DFT results

| crystal | case | functional | remark | initial-state chemical shift of the Ga 1s binding energy from its mean in the defect-free film [eV] | change in the atom's initial-state Ga 1s binding energy on introducing the defect [eV] |
|---|---|---|---|---|---|
| amorphous Ga-Zn oxide (Ga:Zn = 5:1) | Ga atom (neighbours O at 1.83, 1.84, 1.84 and 1.92 Å; nearest metal Ga at 2.81 Å; 3.63 Å from the defect) at interstitial H (charge +1; as a hydroxyl; nearest metals Ga at 2.3 Å, Ga at 2.4 Å, Ga at 2.7 Å, Ga at 2.9 Å and Ga at 3.0 Å) | r²SCAN | not checked against measurements; a learned potential made the glass; without the cell's charged background, about 0.2 eV higher per unit of positive charge; with the core hole its sign may differ | -0.22 | -0.47 |